VGeSi (P4/nmm) was studied in r2SCAN, where its maximum local magnetic moment equals 0.68 μB, its saturation magnetic polarisation Js equals 0.00 T, its magnitude of the spin polarisation of the Fermi-level density of states equals 0.00 % and its energetic preference for ferromagnetism over the lowest-lying alternative ordering equals -9 meV per magnetic atom.

ZnSn3O7 (P63) was studied in HSE06, where its theoretical min. direct gap equals 3.09 eV and its bandgap calculated with spin–orbit coupling (SOC) equals 2.94 eV.

Li4Ca4Si2S5 (P-3m1) was studied in r2SCAN, where its incompressibility equals 54 GPa.

Within RPBE, a (001)-oriented CsKAl2Si2 surface (P4mm) (remark: relaxed again to a c axis 22% longer than its try's) is found to have a ΔE_H (RPBE) of 0.19 eV, a ΔE_ads(OH) at the RPBE level of -0.34 eV and a RPBE-calculated ΔE_ads(H) − ΔE_ads(OH) of 0.53 eV.